At the r2SCAN+rVV10 level, a C dopant on a Te site in BiSbTe3 (P2/m) (chemically ordered alloy, host site 1a with 4 Sb/2 Bi coordination, d_avg = 3.21 Å) shows a distance from the C atom to its nearest neighbour, Sb (charge -2) of 2.23 Å and a displacement of the C atom from the lattice site (charge -2) of 0.81 Å.